Calculated properties

Fe4Co4Ni5 (space group I4/m) by MEAM (force field) (remark: without LO-TO splitting) => top zone-centre optical mode 291 1/cm
tetragonal Hf$_{5}$Te$_{4}$ (space group I4/m), $\mathrm{Sb_{Hf}}$ defect (12-fold site), substituted fraction x = 1/15 by SOGGA => electronic density of states near the Fermi level (within about 0.4 eV) 0.507 states/eV per atom
orthorhombic Pb$_{4}$CdTe$_{2}$S$_{3}$ (space group Immm) by DFT-HSE06 => calculated bandgap 0.8 eV
monoclinic LaYCo$_{2}$ (space group C2) by DFT-r2SCAN => a 4.129 Å, unit-cell edge length b 10.59 Å, c lattice constant 3.903 Å